Computed values

DFT (PBEsol) gives MnFeGa4O8 (F-43m) (-3.6% uniaxial strain along [110]) (remark: not the ground state) a max. atomic spin moment m_s of 4.357 Bohr magnetons, a strain energy of 8.703 meV atom⁻¹ and a tension-positive uniaxial stress of -7.201 GPa. PBE0 gives LiBSe₂ (Cm) (remark: doubtful: the step to a band edge, which was taken from another method's bands, may not hold here) a theoretical electronic band gap of 0.88 eV.